monoclinic ordered Ta0.5Nb0.5O2 (C2/m)
functional: r²SCAN
volume: 13.6 Å³ per atom

NpTi2O6 (C2/m)
functional: r2SCAN+U
volume: 12.4 Å³ per atom